PBEsol predicts that Au₂CdGeS₃Se (space group Cm) (remark: doubtful: the gap is so narrow that the bands may be inverted) has a hole effective mass (harmonic mean over directions) of 0.488 m₀.

OFR2 gives Mg₄TeS₂Se (space group Pmm2) (remark: doubtful) a hole effective mass (harmonic mean over directions) of 0.693 m₀.

LDA gives K₂ZrH₆ (space group P6̄2m) a hole effective mass (harmonic mean over directions) of 2.716 m₀.

r2SCAN+rVV10 gives SnGeSSe (space group R3m) (remark: doubtful) a hole effective mass (harmonic mean over directions) of 0.314 m₀.

LDA predicts that Cd₂HgZnS₄ (space group P4̄m2) has a hole effective mass (harmonic mean over directions) of 0.197 m₀, a G_Hill of 20.68 GPa, an aggregate Young's modulus Y (VRH) of 56.62 GPa, a stiffness matrix element C11 of 105.1 GPa and a stiffness matrix element C12 of 44.35 GPa.

TM predicts that RbSnSb (space group P3m1) has a hole effective mass (harmonic mean over directions) of 0.219 m₀.

EV93 gives Li₂CaMgCl₆ (space group R3) a hole effective mass (harmonic mean over directions) of 1.471 m₀.

r2SCAN gives CaSn₂Pb₂S₅ (space group Imm2) a hole effective mass (harmonic mean over directions) of 0.235 m₀.

r2SCAN gives Ag₂CuAsO₄ (space group P1) a hole effective mass (harmonic mean over directions) of 2.871 m₀.

PBEsol gives SnGeS₄ (space group Pc) a hole effective mass (harmonic mean over directions) of 0.699 m₀, a G_Hill of 11.55 GPa, an aggregate Young's modulus Y (VRH) of 28.18 GPa, a largest normal-mode wavenumber at the simulation cell's Brillouin-zone center of 402.0 cm-1, an excess enthalpy over a mechanical mixture of Pna21 SnS₂ and Pna21 GeS₂ of -5.051 meV atom⁻¹ and an isotropic Poisson ratio (VRH) of 0.220.

r2SCAN gives Rb₂TlPO₄ (space group Imm2) (remark: doubtful) a hole effective mass (harmonic mean over directions) of 1.705 m₀.

PBEsol predicts that Na₂TlInI₄ (space group P2/m) has a hole effective mass (harmonic mean over directions) of 0.658 m₀, a G_Hill of 7.33 GPa, an aggregate Young's modulus Y (VRH) of 19.29 GPa, an isotropic Poisson ratio (VRH) of 0.315 and a polycrystalline longitudinal sound velocity of 2.346 km s⁻¹.

HSE06 predicts that Sr3BrCl5 (space group Amm2) (remark: doubtful) has a hole effective mass (harmonic mean over directions) of 2.121 m₀.

LDA predicts that ZnAlBTe₄ (space group I4̄) (remark: doubtful) has a hole effective mass (harmonic mean over directions) of 0.655 m₀.

HLE17 predicts that Cu₂InAlOSe₃ (space group P1) (remark: doubtful) has a hole effective mass (harmonic mean over directions) of 1.322 m₀.

TASK predicts that BaTiS3 (space group Cmmm) has a hole effective mass (harmonic mean over directions) of 0.644 m₀.

PBEsol predicts that Li₂TiTeO₆ (space group R3) has a hole effective mass (harmonic mean over directions) of 3.298 m₀, a G_Hill of 35.15 GPa, an aggregate Young's modulus Y (VRH) of 92.59 GPa, a stiffness matrix element C11 of 222.2 GPa, a stiffness matrix element C12 of 103.7 GPa and a stiffness matrix element C13 of 19.82 GPa.

r2SCAN+D3(BJ) predicts that Li₂CdSiSe₄ (space group I4̄) has a hole effective mass (harmonic mean over directions) of 1.045 m₀.

HLE17 gives Ca₂HfZrGe₂O₁₀ (space group P1̄) a hole effective mass (harmonic mean over directions) of 3.748 m₀.

r2SCAN predicts that Be₂SrAs₂ (space group P3̄m1) has a hole effective mass (harmonic mean over directions) of 0.235 m₀.

PBEsol gives Ba₃Zn₃SbAs₂H₃ (space group R3) a hole effective mass (harmonic mean over directions) of 1.429 m₀, a G_Hill of 35.96 GPa, an aggregate Young's modulus Y (VRH) of 87.19 GPa, a stiffness matrix element C11 of 119.0 GPa and a stiffness matrix element C12 of 30.46 GPa.

r2SCAN predicts that LiNbOsPb (space group F4̄3m) has a hole effective mass (harmonic mean over directions) of 0.476 m₀.

PBEsol predicts that Rb₂ZrClI₄Br (space group I4mm) (remark: doubtful) has a hole effective mass (harmonic mean over directions) of 0.761 m₀.

SCAN+rVV10 gives CsKLiBi (space group R3m) (remark: doubtful: the gap is so narrow that the bands may be inverted) a hole effective mass (harmonic mean over directions) of 0.678 m₀.

HSE06 predicts that CuBiSe₂ (space group R3m) (remark: doubtful) has a hole effective mass (harmonic mean over directions) of 0.268 m₀.

r2SCAN gives GaAl₂BSb₄ (space group Pmm2) (remark: doubtful: the gap is so narrow that the bands may be inverted) a hole effective mass (harmonic mean over directions) of 0.124 m₀.

r2SCAN predicts that Sr₃CaS₃O (space group Amm2) has a hole effective mass (harmonic mean over directions) of 0.822 m₀, a largest normal-mode wavenumber at the simulation cell's Brillouin-zone center of 320.8 cm-1 and an excess enthalpy over a mechanical mixture of Cmmm Sr₃CaO₄ and Cmmm Sr₃CaS₄ of 118.7 meV atom⁻¹.

r2SCAN+rVV10 gives SrTl₂O₂ (space group R3̄m) a hole effective mass (harmonic mean over directions) of 0.686 m₀.

v2-sregTM predicts that Y₂AlInBr₈ (space group P1̄) has a hole effective mass (harmonic mean over directions) of 0.650 m₀.

PBEsol gives K₂NaBr₃ (space group Immm) a hole effective mass (harmonic mean over directions) of 1.218 m₀, a G_Hill of 8.96 GPa, an aggregate Young's modulus Y (VRH) of 22.82 GPa, a largest normal-mode wavenumber at the simulation cell's Brillouin-zone center of 141.8 cm-1, an isotropic Poisson ratio (VRH) of 0.274 and a polycrystalline longitudinal sound velocity of 3.127 km s⁻¹.

WC predicts that CsLiMgTe2 (space group I-4m2) has a hole effective mass (harmonic mean over directions) of 0.999 m₀.

r2SCAN gives Sr₂ThCu₂S₅ (space group C2/m) a hole effective mass (harmonic mean over directions) of 0.753 m₀.